Calculations on the etch step (*O)2SiF2 + HCl(g) → (*O)SiClF2 + *OH (HCl breaking the Si-O back bond; once the site has reacted with 1 HF) on OH-covered amorphous SiO2 (4.1 nm⁻²) (starting geometry around one Si atom: Si-F bonds of 1.57 and 1.57 Å, Si-O bonds of 1.61 and 1.61 Å, in a cell of 1.45 nm²) with r2SCAN+rVV10 (remark: one patch of a glass that a learned potential made; one site of one small amorphous model; the surface is metastable, as it has a lower form) yield a zero-point energy correction to the activation barrier, relative to the adsorbed state of 0.06 eV, a ΔZPE of the transition state relative to the separated reactants of 0.12 eV, a zero-point correction to the adsorption energy before reaction of 0.06 eV and a ΔE_ZPE for the reaction, from isolated reactants to product of 0.14 eV.